Computed values

According to MACE-MPA-0 (machine-learned potential), Au2AsPS8 (P-4, no. 81) has a C44 of 4.67 GPa, a ν (Hill average) of 0.282, a longitudinal sound velocity vl (polycrystalline) of 2.553 km/s, a transverse elastic wave velocity in the polycrystal of 1.406 km/s and an elastic Debye temperature θD of 163.6 K.
At the EAM (force field) level, FeCo2PdNi4 (P-4m2, no. 115) shows a C44 of 98.47 GPa, a ν (Hill average) of 0.329, a longitudinal sound velocity vl (polycrystalline) of 5.127 km/s, a transverse elastic wave velocity in the polycrystal of 2.589 km/s and an elastic Debye temperature θD of 381.5 K.
According to SevenNet-0 (machine-learned potential), Mn3CdGe2 (P6/mmm, no. 191) has a C44 of 55.21 GPa, a ν (Hill average) of 0.286, a longitudinal sound velocity vl (polycrystalline) of 4.387 km/s, a transverse elastic wave velocity in the polycrystal of 2.402 km/s and an elastic Debye temperature θD of 313.0 K.
According to SevenNet-l3i5 (machine-learned potential), La2Ga2In2O (I4/mmm, no. 139) has a C44 of 11.53 GPa, a ν (Hill average) of 0.323, a longitudinal sound velocity vl (polycrystalline) of 3.296 km/s, a transverse elastic wave velocity in the polycrystal of 1.684 km/s and an elastic Debye temperature θD of 193.4 K.
At the rigid-ion Morse (force field) level, lithium barium orthosilicate (Li2BaSiO4) (I-42m, no. 121) shows a C44 of 28.10 GPa, a ν (Hill average) of 0.305, a longitudinal sound velocity vl (polycrystalline) of 5.653 km/s, a transverse elastic wave velocity in the polycrystal of 2.996 km/s and an elastic Debye temperature θD of 431.1 K.
According to PET-OMat-S (machine-learned potential), chalcopyrite LiInS2 (I-42d) has a C44 of 25.92 GPa, a ν (Hill average) of 0.296, a longitudinal sound velocity vl (polycrystalline) of 4.263 km/s, a transverse elastic wave velocity in the polycrystal of 2.294 km/s and an elastic Debye temperature θD of 266.8 K.
According to MACE-MPA-0 (machine-learned potential), Ni7Pt2 (P-62m, no. 189) has a C44 of 28.36 GPa, a ν (Hill average) of 0.396, a longitudinal sound velocity vl (polycrystalline) of 4.690 km/s, a transverse elastic wave velocity in the polycrystal of 1.949 km/s and an elastic Debye temperature θD of 284.4 K.
According to PET-MAD-S 1.6 (machine-learned potential), Pb6Si3C (R3m) has a C44 of 17.78 GPa, a ν (Hill average) of 0.345, a longitudinal sound velocity vl (polycrystalline) of 2.997 km/s, a transverse elastic wave velocity in the polycrystal of 1.458 km/s and an elastic Debye temperature θD of 156.8 K.